Simulation summary

According to PET-MAD-S 1.6 (machine-learned potential), Ti5In [Cmmm] has a frequency of the lowest Γ-point optical mode (negative values denote imaginary frequencies) of 138.6 cm⁻¹.
At the PBEsol level, Lu2Mn2O3Se2 [I4/mmm] (remark: not the ground state) shows a frequency of the lowest Γ-point optical mode (negative values denote imaginary frequencies) of 44.91 cm⁻¹.
At the PET-OMat-S (machine-learned potential) level, Y3Ga2Al2N7 [R3m] shows a frequency of the lowest Γ-point optical mode (negative values denote imaginary frequencies) of -163.5 cm⁻¹.
At the SevenNet-0 (machine-learned potential) level, Ti3PbO [Cmcm] (remark: doubtful: it relaxed to a cell whose proportions differ from the given one's by over 8%) shows a frequency of the lowest Γ-point optical mode (negative values denote imaginary frequencies) of 46.59 cm⁻¹.
At the PET-OMat-S (machine-learned potential) level, Rh5Pt [P-62m] shows a frequency of the lowest Γ-point optical mode (negative values denote imaginary frequencies) of 114.1 cm⁻¹.
At the vdW-DF-cx level, Ir2Si [Fm-3m] shows a frequency of the lowest Γ-point optical mode (negative values denote imaginary frequencies) of 164.3 cm⁻¹.
According to HSE06, PtRh3Al4 [Im-3m] has a frequency of the lowest Γ-point optical mode (negative values denote imaginary frequencies) of 109.3 cm⁻¹.
At the MACE-MPA-0 (machine-learned potential) level, InCuFe2Te4 [I-42m] shows a frequency of the lowest Γ-point optical mode (negative values denote imaginary frequencies) of 58.13 cm⁻¹.
According to MACE-MPA-0 (machine-learned potential), Sn2Ge3C [P3m1] has a frequency of the lowest Γ-point optical mode (negative values denote imaginary frequencies) of 41.90 cm⁻¹.
At the PET-MAD-S 1.6 (machine-learned potential) level, ordered Rb1.5Na0.5AuBi [Pm] shows a frequency of the lowest Γ-point optical mode (negative values denote imaginary frequencies) of 33.19 cm⁻¹.
According to PBEsol, TiSnS4 [I-4] has a frequency of the lowest Γ-point optical mode (negative values denote imaginary frequencies) of 72.92 cm⁻¹.
According to PET-OMAD-S (machine-learned potential), MgHgCdSe3 [P3m1] has a frequency of the lowest Γ-point optical mode (negative values denote imaginary frequencies) of 16.39 cm⁻¹.
According to PET-OMAD-S (machine-learned potential), Ir2GaB2 [I4/mmm] has a frequency of the lowest Γ-point optical mode (negative values denote imaginary frequencies) of 121.8 cm⁻¹.
According to rVV10, C4H5N3Se5 [P-1] has a frequency of the lowest Γ-point optical mode (negative values denote imaginary frequencies) of 28.31 cm⁻¹.
According to PET-OMat-S (machine-learned potential), Mg3Cu3Bi4 [P-43m] has a frequency of the lowest Γ-point optical mode (negative values denote imaginary frequencies) of -41.63 cm⁻¹.
At the rVV10 level, carbon dioxide [R-3c] (at a pressure of 4 GPa) shows a frequency of the lowest Γ-point optical mode (negative values denote imaginary frequencies) of 57.63 cm⁻¹.